First-principles data

r²SCAN+rVV10 run on Fe5Sn in P-3m1 finished: median-to-maximum ratio of the plasma frequencies along the three principal axes = 1, solar absorptivity of a planar surface = 39 %, luminous transmittance in daylight (10 nm film) = 29 %, plasmonic FOM (−Re ε/Im ε) at 633 nm = 0.27, 633 nm reflectivity = 56 %, reflectance contrast between polarisations at 633 nm = 2 points